Calculated properties

TASK run on AgAlS2 [P3m1] finished: hole mass (harmonic mean over directions) = 0.760 m_e
PBEsol run on CrAlF6 [Fm-3m] (remark: doubtful) finished: hole mass (harmonic mean over directions) = 4.690 m_e
PET-OMat-S (machine-learned potential) run on trigonal ordered Hg₀.₁₂₅Mg₀.₈₇₅S₀.₇₅Se₀.₂₅ [#156] finished: bulk modulus = 51 GPa
GW (G₀W₀@r2SCAN) run on tetragonal PbHfSn₂O₆ [#99] finished: theoretical smallest direct gap = 3.410 eV
GAM run on orthorhombic ordered Ga₀.₂₅Al₀.₇₅P [#25], -0.75% biaxial strain in the (100) plane finished: theoretical smallest direct gap = 2.105 eV
PBEsol run on Sr3Ca3As4Sb2 [P-62m] finished: energy of formation = -1.02 eV/atom
AM05 run on NaMgAsI6 [P312] (remark: doubtful) finished: mean electron mass = 0.72 m_e
OFR2 run on tetragonal Fe₂Ca₃O₅Br₂ [#139], -4.5% biaxial strain in the (001) plane finished: density of states within about 0.4 eV of the Fermi level = 0.365 states/eV per atom, spin polarisation near the Fermi level = -41.87 %, largest spin moment on one atom = 2.919 μB